Calculated properties

compound & space group & functional & mean atomic volume [Å³ per atom] \\
\hline
SnTiTl$_4$O$_6$ & P$\bar{1}$, #2 & r²SCAN+U & 17.1 \\